Calculated properties

Q: What does LC-ωPBE-D3(BJ)/SMD//B3LYP-D4 with no outer waters and a literature proton hydration energy give for the aqueous half-reaction [Ni(H2O)6]³⁺ + e⁻ ⇌ [Ni(H2O)6]²⁺ (remark: the same calculation in ωB97M-V/SMD missed its lab check; the method's mean absolute error on like measurements is 0.44 V)?
A: The E°_red (vs. SHE) is 3.73 V.

Task: estimate the rev-vdW-DF2//r²SCAN+rVV10 result for SiCl4 on the hydroxylated (001) facet of monoclinic-phase ZrO2 bearing 7.5 bridging OH nm⁻² (coverage 0.93 per nm², intact) (remark: not checked against measurements).
Answer: adsorption energy (negative if bound) -1.34 eV

Q: What does transition-state theory on rev-vdW-DF2//r²SCAN+rVV10 give for the reaction O-[C5H13O2Si]* + MoO2Cl2 → O-MoOCl2(O[C5H13O2Si])* at a full inhibitor layer of trimethoxy(propyl)silane (bound by Si(nPr)(OMe)3 + H* → SiC5H13O2* + CH4O; 2.0 per nm²), less one molecule per cell, on amorphous TiO2 with 4.1 OH per nm² (1.46 nm² cell, gas at 10 Pa) (remark: not checked against measurements; from a constrained structure, not a true saddle; one patch of a glass that a learned potential made; with estimated vibrations)?
A: The log k (base 10, k in s⁻¹) for the surface reaction from the adsorbed state at 400 °C is 5.4.

Task: estimate the CCSD(T)//ωB97X-D3(BJ) result for the gas-phase ion-pair formation e⁻ + AlCl3(AsH3) → AlCl3⁻ + AsH3⁺ + e⁻ (remark: not checked against measurements).
Answer: 0 K thermochemical threshold energy 8.97 eV

Task: estimate the r²SCAN+rVV10 result for a 2-atom palladium nucleus on the graphene surface (lowest flat-lying form).
Answer: shortest intracluster Pd–Pd distance 2.67 angstrom, shortest distance to a surface C atom 2.14 angstrom, net Bader charge of the cluster 0.28 e, Hirshfeld-partitioned net spin moment on the supported cluster 0.0 μB and E_adh, frozen free-cluster reference (positive = bound) 2.24 eV

Q: What does optB88-vdW//r²SCAN+rVV10 give for (1-ethyl-1,4-cyclohexadiene)(ethylbenzene)ruthenium adsorbed on a full inhibitor layer of (dimethylamino)trimethylsilane (bound by SiMe3(NMe2) → SiC5H14N* + ½ H2; 1.9 per nm²), less one molecule per cell, on bare Ru(0001) (1.57 nm² cell) (remark: not checked against measurements)?
A: The E_ads of the molecule (negative = bound) is -1.22 eV.

Q: What does DD-RSH-CAM give for a Mo interstitial (Mo_i) in rhombohedral LiNbO3 (R3c) (remark: a lower state may be missing; less sure for a partly filled d or f shell; an unsure finite-size correction; a charge may not be stable; the guest may have taken a host atom's site; this method missed its lab check)?
A: The (6+/5+) defect level above the top of the valence band is 3.12 eV and the (6+/5+) defect level below the bottom of the conduction band is 3.17 eV.

Task: estimate the r2SCAN meta-GGA result for an O atom (bonded to 1 In, 1 Ga and 2 Zn at 1.88 to 2.48 Å) in amorphous 2:1:1 indium-gallium-zinc oxide (defect-free, quenched sample 1) (remark: such values missed their lab check; a learned potential made the glass).
Answer: ¹⁷O quadrupole coupling constant (C_Q) 4.40 MHz and quadrupolar asymmetry 0.61

Task: estimate the r2SCAN meta-GGA result for an N dangling bond bonded to three Ga, close to the interface of Si3N4 on polar GaN faces (0.9 Å into the GaN from interface 2, the N face, (000-1), of GaN against Si3N4, total charge 0, reaction: N• + H2 → N-H + H) (remark: one path at one site in one model; the released atom ends up bonded, not free; an end point may not be fully relaxed; only H's modes are counted; not checked against measurements).
Answer: zero-point energy contribution to the forward reaction barrier for hydrogen (¹H) -0.074 eV, zero-point vibrational energy (ZPVE) correction to the forward barrier height, deuterium case -0.053 eV, ZPE(transition state) − ZPE(final state) for hydrogen -0.194 eV, ZPE correction to the reverse activation energy (D) -0.137 eV, ZPE(final state) − ZPE(initial state), H isotope 0.120 eV and zero-point energy correction to the reaction energy, with deuterium 0.085 eV

Q: What does RPBE//rev-vdW-DF2 give for MoH2Cp2 adsorbed on Mo(321) (remark: the same calculation in rev-vdW-DF2 missed its lab check)?
A: The adsorption energy E_ads (negative = bound) is -2.20 eV and the formation energy relative to Mo(s), CH4(g) and H2(g) is 10.92 eV.

Task: estimate the vdW-DF2 result for H2S adsorbed on bare RuO2(110) (coverage 0.85 per nm², intact) (remark: the same calculation in r2SCAN+rVV10 missed its lab check; at best metastable, as a reacted form is lower in r2SCAN+rVV10).
Answer: adsorption energy (negative if bound) -1.11 eV

Task: estimate the rev-vdW-DF2//r²SCAN+rVV10 result for H2S adsorbed on α-cristobalite SiO2(101) with 4.9 OCH3 per nm² (coverage 0.61 per nm², intact) (remark: not checked against measurements; distant slab atoms move, so it may depend on the cell's size).
Answer: adsorption energy (negative if bound) -0.25 eV

Task: estimate the r²SCAN ΔSCF result for an O atom (of a hydroxyl; neighbours In at 2.24 Å (which has 6 O), In at 2.25 Å (6 O), In at 2.26 Å (5 O); H at 0.976 Å; 0.98 Å from the defect) at interstitial H (charge -1; as a hydroxyl; nearest metals In at 2.7 Å, In at 2.8 Å, In at 2.8 Å, Ga at 2.8 Å and Ga at 2.9 Å) in a-InGaZnO4 at a low density of 4.75 g/cm³ (remark: a learned potential made the glass; it may ionize in a larger cell; metals trap two of the electrons, and in HSE06 such forms are almost never as stable as charge +1; includes a lasting rearrangement of the glass; without the cell's charged background, about 0.2 eV higher per unit of positive charge).
Answer: oxygen 1s core-level binding energy minus its mean value in the film without defects 1.73 eV

Task: estimate the HSE06 hybrid DFT result for interstitial Ga in zinc-blende GaP (F-43m) (in its lowest form at each charge) (remark: not checked against measurements).
Answer: diagonal component of the isotropic elastic dipole tensor, P11 = P22 = P33 (charge state +3, EF at VBM, positive for lattice expansion) 13.5 eV

Task: estimate the HISS result for interstitial Li in monoclinic HfO2 (P21/c) (net spin 1 μB at charge 0 and 0 μB at charge -1) (remark: one charge is never the lowest (negative U); this method missed its lab check).
Answer: acceptor ionization energy (0/-) 6.19 eV and (0/-) defect level below the bottom of the conduction band 0.38 eV

Task: estimate the r2SCAN meta-GGA result for the 90° Shockley partial in CdTe (F-43m) (Burgers vector 1/6⟨112⟩, line along ⟨110⟩, glide plane (111), core structure: glide set, unreconstructed, dipole array with cores 22 Å apart) (remark: not checked against measurements; the cell has little or no gap, so it may not be converged).
Answer: mean core energy of the Cd and Te cores for a core radius of one Burgers vector 0.183 eV/Å and total energy per unit length of dislocation line, E_core + Eel + ESF, Cd/Te core average 0.347 eV/Å

Task: estimate the r²SCAN-D4//PBE0-D3(BJ) result for the gas-phase reaction SiMe3Et → SiMe2Et + Me.
Answer: bond-breaking enthalpy at 298 K 356.1 kJ/mol

Task: estimate the r²SCAN with half a core hole result for an O atom (neighbours In at 2.08 Å (which has 5 O), In at 2.13 Å (5 O), In at 2.38 Å (6 O), In at 2.64 Å (6 O); 3.89 Å from the defect) at an O vacancy (charge 0; the missing O was bonded to 4 In; nearest metals In at 1.8 Å, In at 2.2 Å, In at 2.9 Å, In at 3.0 Å and In at 3.1 Å) in In2O3 with an amorphous structure (1 eV broadening, energy scale calibrated to ZnO's measured peak) (remark: such values missed their lab check; a learned potential made the glass; it may ionize in a larger cell; includes a lasting rearrangement of the glass).
Answer: X-ray absorption onset E_onset at the O K edge (0.25 Mb criterion) 530.56 eV, absorption-weighted mean photon energy ⟨E⟩ at the O K edge from 528 to 548 eV 538.14 eV, location of the 1st of 4 maxima in the O K-edge absorption cross-section 532.8 eV, E_peak (O K-edge XAS, 2nd of 4 peaks) 537.4 eV, oxygen K-edge NEXAFS peak position (3rd peak out of 4) 539.6 eV and energy of the 4th of 4 peaks in the oxygen K-edge X-ray absorption spectrum 543.0 eV

Task: estimate the PBEsol on r²SCAN+rVV10 geometries result for an MFM capacitor at V = 0 (film: Pca21 Hf0.5Zr0.5O2 (001), both electrodes: TiN (111) with Ti termination) (8 cation planes thick, ordered alloy, rock-salt TiN strained to fit the film, abrupt single-domain model, polarization counted from cubic fluorite, with 1/2 F added for each outermost cation at its top interface, polarized away from the top interface) (remark: not checked against measurements).
Answer: out-of-plane electric field E_film (negative if opposed to the polarization P) 0.0 MV/cm

Q: What does r²SCAN+rVV10 give for AlMe2(OiPr) adsorbed on bare Cu(111) (coverage 0.67 per nm², intact)?
A: The net charge of the adsorbed species by Bader partitioning is 0.04 e and the ΔΦ_ads is -0.46 eV.

Task: estimate the RPBE//rev-vdW-DF2 result for TaHF4(a) → TaF4(a) + H(a) on the Al-terminated (110) face of Al3Ta.
Answer: barrier height from the adsorbed reactant to the transition state 0.26 eV

Task: estimate the r²SCAN+rVV10 result for wurtzite Al0.75Sc0.25N with Y on 8.33% of the cation sites ((0001) film at +1% biaxial strain, one quasi-random Al32Sc12Y4N48 cell).
Answer: effective coordination number (ECN) of N 3.7 and mean N bond length 1.959 angstrom

Q: What does B2GP-PLYP-D3(BJ)//ωB97X-D3(BJ) give for the gas-phase dissociation BuPO3H2 → nBu + PO(OH)2 (parent molecule: butylphosphonic acid) (remark: not checked against measurements)?
A: The ΔE_diss(0 K) is 3.84 eV.

Task: estimate the r2SCAN meta-GGA result for S-for-Si substitution at the coherent TiSi2(C54)(001)/O-terminated SiO2(α-quartz)(0001) interface (substituting for Si 1.3 Å from the interface plane, one solute atom per 0.59 nm², matched at 1:1 surface cells, rotated by 0.1°, SiO2 strained by -2.9% and -3.4%, with a the shortest axis and c the longest) (remark: not checked against measurements; an idealized interface, with no sites tried inside the SiO2).
Answer: energy change on moving the solute from a substitutional site in bulk TiSi2 to the segregation site -0.36 eV